Formula & Case & Method & Remark & Average C-Ta bond length to the surface [angstrom] & Average N-Ta bond length to the surface [angstrom] & Mean q$_B$ of the largest adsorbed fragment of each molecule [e] & Δμ$_z$ of the cell relative to the uninhibited surface, with z along the outward normal and positive meaning positive end outward [e Å] \\
\hline
bare cubic TaN(100), distorted & full inhibitor layer of (dimethylamino)trimethylsilane (bound by SiMe3(NMe2) → SiC5H14N* + ½ H2), 1.54 nm² cell, 1.9 molecules per nm² & r²SCAN+rVV10 & its electronic state is in doubt & 2.24 & 2.42 & -0.57 & 0.69 \\